DFT results

At the DFT (r2SCAN) level, WZrGe<sub>2</sub> in P4/mmm (P = 5 GPa) shows an electronic DOS in a window of about ±0.2 eV centered on the Fermi energy of 0.619 states/eV per atom and an average Fermi velocity of 4.568 10⁵ m/s.

At the MACE-MPA-0 (machine-learned potential) level, CuAu-ordered GaAs<sub>0.5</sub>Sb<sub>0.5</sub> (+1.2% biaxial strain parallel to (001)) (remark: without LO-TO splitting) shows a highest-frequency Γ mode without LO–TO splitting of 222 1/cm.

At the DFT (PBEsol) level, Cs2AgGaCl6 in P4/mmm (at 3 GPa) shows an electronic DOS in a window of about ±0.2 eV centered on the Fermi energy of 0.104 states/eV per atom.

According to PET-OMat-S (machine-learned potential), ordered FeGe<sub>0.25</sub>Si<sub>0.75</sub> in R3 (+3% biaxial strain parallel to (0001)) has a strain energy of 24.11 meV atom⁻¹ and an average in-plane stress (tensile positive) of 10.62 GPa.

At the DFT (PBEsol) level, NaGe2 in P-3m1 (on the lattice of SrGe2) shows a mean nearest-neighbour (NN) spacing of 2.739 Å and an average Na-site bond length (6 nearest neighbors) of 3.172 Å.

At the DFT (LDA) level, Pb<sub>3</sub>S<sub>2</sub>Se in I4/mmm (+1% biaxial strain parallel to (001)) (remark: doubtful: the gap is so narrow that the bands may be crossed or inverted) shows a calculated electronic band gap of 0.03 eV.

According to HSE06@PBE, ordered NaTa<sub>0.5</sub>Nb<sub>0.5</sub>O<sub>3</sub> in Fm-3m has a calculated smallest direct gap of 3.793 eV.

At the SCAN level, indium in I4<sub>1</sub>/amd shows an electronic DOS in a window of about ±0.2 eV centered on the Fermi energy of 0.559 states/eV per atom and an average Fermi velocity of 12.66 10⁵ m/s.

At the DFT (LDA) level, CsCl-type PdMn (+1.5% biaxial strain parallel to (110)) shows an electronic DOS in a window of about ±0.4 eV centered on the Fermi energy of 0.621 states/eV per atom, a largest single-site spin moment (m<sub>max</sub>) of 3.788 μB, a strain energy of 4.084 meV atom⁻¹ and an average in-plane stress (tensile positive) of 3.322 GPa. As measured, unstrained PdMn (CuAuI type, P4/mmm) has an ordered moment of 4.4 μB (for Mn, 298 K, neutron diffraction).

At the DFT (PBE) level, Ca<sub>2</sub>SbPO<sub>6</sub> in Fm-3m shows an electron band mass of 0.42 m_0.

According to DFT (LDA), HfTiSe4 in Cmmm (+1.5% uniaxial strain along [100]) has a calculated electronic band gap of 0.00 eV.

According to rev-vdW-DF2, calcium nitride bromide in R-3m (+2.25% biaxial strain parallel to (0001)) has an average volume per atom of 20.7 A^3/atom.